First-principles data

Sr4Au2In5 (P2/m); r2SCAN; ρ × λ (worst axis): 29.5 ×10⁻¹⁶ Ω m²